First-principles data

We ran r2SCANh, of the electrons alone, at long wavelengths on Li2ZnGeO4 (Pc) and found that its birefringence δ is 0.026 and its RI is 1.728. We ran r2SCAN+U, of the electrons alone, at long wavelengths on NaMgVO4 (Cmcm) and found that its birefringence δ is 0.045 and its RI is 1.797. When HgSO4 (Pmn21) is calculated with r2SCANh, of the electrons alone, at long wavelengths, the birefringence δ is 0.101 and the RI is 1.832. Experimentally, it has a refractive index of 1.81 (at 589 nm, middle principal value). We ran HSE06, on the structure from r2SCAN+U, of the electrons alone, at long wavelengths on Ba2VSi2O8 (P4bm) and found that its birefringence δ is 0.014 and its RI is 1.740. When Cu2Ga2Se3S (C2) is calculated with r2SCAN, of the electrons alone, at long wavelengths, the birefringence δ is 0.034 and the RI is 2.985. We ran r2SCAN, of the electrons alone, at long wavelengths on Sr6BiAl(BO3)6 (R-3) and found that its birefringence δ is 0.045 and its RI is 1.783. When ZnAlPS (R3m) is calculated with HSEsol, of the electrons alone, at long wavelengths, the birefringence δ is 0.004 and the RI is 2.497. When orthorhombic DyAlO3 is calculated with r2SCAN, of the electrons alone, at long wavelengths, the birefringence δ is 0.035 and the RI is 1.966.